Task: estimate the rSCAN result for Pd (Fm-3m).
Answer: D(E) averaged from about 0.2 eV below to about 0.2 eV above E<sub>F</sub> 2.165 states/eV per atom, average v<sub>F</sub> 2.926 10⁵ m/s, Drude plasma energy ħω_p averaged over directions 7.280 eV and direction-averaged resistivity scaling figure of merit (ρ<sub>0λ</sub>) 4.452 10⁻¹⁶ Ω m²
In experiments on it, the plasma energy is 5.67 eV (from infrared Drude fit, optical).

Task: estimate the r2SCAN+D3(BJ) result for TiS<sub>3</sub> (Cmcm, #63) (biaxially strained by -0.75% in the (010) plane).
Answer: maximum first-shell bond length around sulfur 2.627 Å and ε<sub>⊥</sub> (normal to the (010) plane) 0.300 %

Q: What does HSE03 give for CoNiZn<sub>2</sub> (P4/mmm, #123)?
A: The computed E<sub>g</sub> is 0.0 eV.

Q: What does r2SCAN+D3(BJ) give for ordered YOBr<sub>0.5</sub>I<sub>0.5</sub> (P4mm, #99) (+6.75% shear, axes [110] and [001])?
A: The lowest zone-center optical phonon frequency (negative if imaginary) is 62.10 cm⁻¹.

Q: What does SCAN+rVV10 give for AgCu (Pm-3m, #221) (at the lattice parameters of PdCu)?
A: The computed E<sub>g</sub> is 0.0 eV.

Task: estimate the AM05 result for Pt<sub>2</sub>Cu<sub>5</sub>Ni (I4/mmm, #139) (biaxially strained by -1% in the (100) plane).
Answer: computed E<sub>g</sub> 0.0 eV

Task: estimate the PET-MAD-S 1.6 (machine-learned potential) result for SrPdTe (P-6m2, #187).
Answer: atomic volume 27 Å³/atom

Q: What does r²SCAN give for ordered Ta<sub>1.5</sub>Nb<sub>0.5</sub>WZn (I4mm, #107)?
A: The atomic volume is 16 Å³/atom.